Simulation summary

compound  system  functional  remark  site-averaged gadolinium effective coordination number  mean distance from Gd to its bonded neighbours [Å]  average atoms-in-molecules (AIM) charge on gadolinium [e]  Gd–Gd nearest-neighbour separation [Å]  min. V_O–Gd spacing [Å]  avg. bond-vector change (far from dopants) [Å]
antipolar o-Hf₀.₅Zr₀.₅O₂ (001) film (Pbca, freestanding, 6 cation layers thick)  indexed on a 10.0 × 5.2 × 5.1 Å cell, Hf and Zr in alternate planes, bare, 2 Gd for Hf and 1 O vacancy per 53 Å² cell, dopants in the outermost cation layer  r2SCAN+rVV10  not checked against measurements; includes a lasting rearrangement of the host  5.15  2.271  2.10  4.13  2.36  0.02
vacuum-separated ZrO₂ (101) slab containing 6 cation planes and constructed from the tetragonal structure (space group P42/nmc)  indexed on a 3.6 × 3.6 × 5.2 Å cell, with 2 H2O taken up on each face, doped with 2 Gd for Zr and 1 O vacancy per 45 Å² cell, dopants in the outermost cation layer  r2SCAN+rVV10  not checked against measurements  6.8  2.323  2.13  3.58  2.20  0.01